We ran DFT-r2SCAN on Y2Hf2Sn2N (I4/mmm, no. 139) and found that its 450 nm reflectance is 45 %, its 550 nm reflectance is 50 %, its 633 nm reflectance is 49 % and its 650 nm reflectance is 49 %.

When Rh3In3Ga (R-3m) is calculated with DFT-r2SCAN, the 450 nm reflectance is 48 %, the 550 nm reflectance is 54 %, the 633 nm reflectance is 60 % and the 650 nm reflectance is 61 %.

We ran DFT-r2SCAN on Hf4ZnGa10Al (P4mm, no. 99) and found that its 450 nm reflectance is 61 %, its 550 nm reflectance is 60 %, its 633 nm reflectance is 59 % and its 650 nm reflectance is 59 %.

We ran DFT-r2SCAN on Ca3Cu11 (Immm, no. 71) and found that its 450 nm reflectance is 55 %, its 550 nm reflectance is 58 %, its 633 nm reflectance is 68 % and its 650 nm reflectance is 70 %.